First-principles data

Formula & Symmetry & Method & Remark & Formation energy referenced to the C2 phases of In2Ga3AlAs6 and In2Ga3AlP6 [meV atom⁻¹] \\
\hline
AlAs5Ga3In2P & P1 & rSCAN & doubtful: it includes the strain energy of another functional's geometry & 2.385 \\